optB88-vdW gives W at the Ti position (W_Ti) in tetragonal TiSn2O4 in P42/mbc (1 in 4) a largest atomic spin magnetic moment of 0.000 μ_B.
r2SCAN+D3(BJ) predicts that Y15AuO24 in R-3 has a largest atomic spin magnetic moment of 0.880 μ_B.
HSE06 predicts that a (110)-oriented surface of monoclinic OsK2Br6 in C2/m (5.9 Å film) has a largest atomic spin magnetic moment of 1.490 μ_B.
HISS predicts that a (100)-oriented surface of orthorhombic EuI2 in Pnma (12.1 Å film) has a largest atomic spin magnetic moment of 6.985 μ_B.
r2SCAN+rVV10 predicts that hexagonal MnRbBr3 in P63/mmc (remark: not the ground state) has a largest atomic spin magnetic moment of 4.578 μ_B. Experimentally, MnRbBr3 (P63/mmc) has an ordered moment of 3.6 μB (CsNiCl3 type, for Mn, extrapolated to 0 K, neutron diffraction).
PBEsol predicts that a (100)-oriented surface of orthorhombic CrAsTe in Pca21 (6.3 Å film) has a largest atomic spin magnetic moment of 2.936 μ_B.
HSEsol predicts that triclinic Ta2MnF12 in P-1 has a largest atomic spin magnetic moment of 4.450 μ_B.
HISS gives Sn substituting for Ti (site 2 of 2) in Ti4MnSe8 in R-3m (1 in 16) a largest atomic spin magnetic moment of 4.631 μ_B.
LDA gives Rb2LiCrI6 in P-3m1 a largest atomic spin magnetic moment of 2.830 μ_B, a direction-averaged hole mass mh (harmonic mean) of 0.702 mₑ, a single-crystal elastic constant C11 of 38.77 GPa, a single-crystal elastic constant C12 of 14.05 GPa, a single-crystal elastic constant C13 of 4.55 GPa and a single-crystal elastic constant C33 of 22.67 GPa.
r2SCANh gives ZnCdMnNbO6 in P1 a largest atomic spin magnetic moment of 3.439 μ_B and a formation energy referenced to the P1 phases of Zn2MnNbO6 and Cd2MnNbO6 of 16.37 meV atom⁻¹.
r2SCAN+rVV10 gives the (001) surface of LiCrGe2O6 in C2/c (10.2 Å film) a largest atomic spin magnetic moment of 2.496 μ_B.
r2SCAN predicts that MgSc2Co in P4/mmm has a largest atomic spin magnetic moment of 1.435 μ_B.
HSE12s predicts that a (11-20)-oriented surface of trigonal Ti2TaO6 in P-31m (7.4 Å film) (remark: doubtful: the run may have ended in a false, metastable or unconverged electronic or spin state) has a largest atomic spin magnetic moment of 0.797 μ_B.
rev-vdW-DF2 gives Mo at the P position (Mo_P) (site 2 of 2) in monoclinic CaP2N4 in Cc (1 in 8) (remark: doubtful: differences from other cells or methods may come from unequal k-meshes, smearings or other settings) a largest atomic spin magnetic moment of 0.659 μ_B.
r2SCAN gives monoclinic FeNa3F6 a largest atomic spin magnetic moment of 4.169 μ_B.
LAK gives an atomically thin sheet of 1T-VBr2 (2 layers) (remark: not the ground state) a largest atomic spin magnetic moment of 2.692 μ_B.